First-principles data

Crystal & Space group & Case & Functional & Remark & Result \\
\hline
amorphous In-Zn-O with In:Zn = 1:5 & - & O atom (bonded to 4 Zn; 3.32 Å from the defect) at interstitial H (charge -1; as H on metal; nearest metals Zn at 1.7 Å, Zn at 1.7 Å, Zn at 1.9 Å, Zn at 3.1 Å and Zn at 3.2 Å) & HSE06 on r2SCAN geometries & such values missed their lab check; a learned potential made the glass; usually not the lowest form at this charge & oxygen-17 quadrupolar coupling C_Q 2.81 MHz \\
cubic HfC (hafnium carbide) & Fm-3m & rhodium dopant on a carbon site & PBEsol on r2SCAN geometries & not checked against measurements & solution energy of Rh relative to bulk Rh and diamond 4.98 eV \\
vacant oxygen site near the boundary between the Al2O3 overlayer and arsenic-terminated In0.5Ga0.5As(001) & - & 5.2 Å into amorphous Al2O3 from interface 1, the upper As-terminated In0.5Ga0.5As(001) face against Al2O3, site bonded to 3 Al & HISS & one site in one model; shallow levels aren't counted; a lower structure may be missing & lowest-energy charge state over the entire In0.5Ga0.5As bandgap 2 e \\
lone W adatom on two epitaxial Pt monolayers strained to the in-plane lattice of the underlying Ru(0001) & - & - & r2SCAN+rVV10 & not checked against measurements; the adatom is metastable, as it's lower once it enters or rearranges the surface; the added element's arrangement is assumed & lowest-barrier direction's hop activation energy 0.159 eV \\
cubic C (carbon) & Fd-3m & substitutional beryllium neighboring a carbon vacancy, charge -3, spin 1/2, about Cs symmetry, nucleus: C with 4 C at 1.49 to 1.55 Å, 1.49 Å from the atom with the most spin, mean of 2 alike & PBEsol on HSE06 geometries & not a gapped ground state in this method & ¹³C Fermi contact term a -6.72 MHz; dipolar ¹³C hyperfine coupling constant T (A∥ = a_iso + 2T) 0.82 MHz; local spin population from Voronoi analysis 0.002 electrons \\
oxygen ingress at the Al/Ir-terminated (110) face of IrAl & - & 5.9 at./nm² of adsorbed O (3 per simulation cell), surface-to-subsurface migration of the weakest-bound atom between its most stable sites, final depth up to 2.15 Å, others as surface spectators & rev-vdW-DF2 + harmonic transition-state theory & not checked against measurements; rough, as the saddle is mainly a motion of other atoms; the saddle leads to a state with another adatom moved & log₁₀ k (T = 200 °C, k in s⁻¹) -15.5; log₁₀ k (T = 300 °C, k in s⁻¹) -10.5; log₁₀ k (T = 400 °C, k in s⁻¹) -7.1 \\
clean (111) surface of iridium & - & band of the symmetric Mo-O stretch of O bonded to Ir and Mo (one mode per cell) at the reacting site after the step MoO2Cl2 → MoO2Cl* + Cl*, 1.0 nm² per periodic cell & rev-vdW-DF2 & not checked against measurements; the product may have lower forms & out-of-plane IR intensity per cell 0.8 km/mol \\
cubic RhAl (rhodium aluminide) & Pm-3m & dissolved Sn, chemical potentials bounded by the elemental phases or spontaneous vacancy formation, competing compounds not considered & PBEsol on r2SCAN geometries & the same calculation in r2SCAN missed its lab check & Rh-rich equilibrium activation enthalpy of diffusion via V_Al, with its most stable site as the zero of energy 1.89 eV; activation energy for Al-vacancy-mediated diffusion at equilibrium under Al-rich conditions, referenced to the most stable site 3.82 eV \\